DFT results

Calculations on tetragonal Y2ZnGa (P4/mmm, no. 123) with GGA-PBEsol yield a DOS within ~0.2 eV of EF of 0.686 states/eV per atom, an avg. Fermi velocity vF of 3.334 10⁵ m/s, a Voigt–Reuss–Hill shear modulus of 40.48 GPa, an isotropic Young's modulus in the Voigt–Reuss–Hill (VRH) scheme of 101.9 GPa, an elastic constant C11 of 101.8 GPa and an elastic constant C12 of 52.84 GPa.
With r²SCAN, we obtain for rhombohedral NaCO3 (R-3c, no. 167) a mean atomic volume of 12.4 Å³ per atom.
Calculations on Ba3Sc4O9 (R-3) (+4.5% biaxial strain in the (11-20) plane) with r²SCAN yield a strain energy of 46.37 meV atom⁻¹ and an avg. in-plane stress (+ = tension) of 10.64 GPa.
Calculations on tetragonal BaAl3Si (I4mm, no. 107) (on the lattice of BaGa3Si) with GGA-PBEsol (remark: doubtful: two programs disagree under PBEsol) yield a ρλ product along [001] of 45.90 10⁻¹⁶ Ω m².
With rVV10, we obtain for tetragonal Rb2CaMgAs2 (P-4m2, no. 115) a formation energy of -0.80 eV per atom.
With GGA-PBEsol, we obtain for orthorhombic indium(I) chloride (InCl) (Cmcm, no. 63) a lowest zone-centre optic mode frequency (negative when imaginary) of 24.44 cm^-1.
With r²SCAN, we obtain for rhombohedral Li4Ge4AsP3 (R3m, no. 160) a formation energy of -0.36 eV per atom.
Calculations on monoclinic MgPbSn2Te4 (P2/m, no. 10) (+3% biaxial strain in the (001) plane) with GGA-PBEsol yield a strain energy of 9.807 meV atom⁻¹ and an avg. in-plane stress (+ = tension) of 1.704 GPa.
With r²SCAN, we obtain for tetragonal Cd2La3In (P4/mmm, no. 123) a density of 6.832 g/cm3, a mean nearest-neighbour distance of 3.403 Å, a lattice constant a of 3.887 Å, a c-axis lattice parameter of 12.17 Å and an average nearest-neighbor distance at the 8-coordinate Cd site of 3.411 Å.
Calculations on AgAlS2 (P3m1) (+2.25% shear strain between [0001] and [11-20]) with DSH yield a calculated energy band gap of 2.99 eV. In experiments on unstrained AgAlS2 (chalcopyrite, I-42d), the band gap is 3.13 eV.
With PET-MAD-S 1.6 (machine-learned potential), we obtain for monoclinic B2AsP (Cm, no. 8) a mean atomic volume of 12.7 Å³ per atom.
Calculations on rhombohedral magnesium sulphide (MgS) (R3m, no. 160) with HSE yield a calculated energy band gap of 4.53 eV.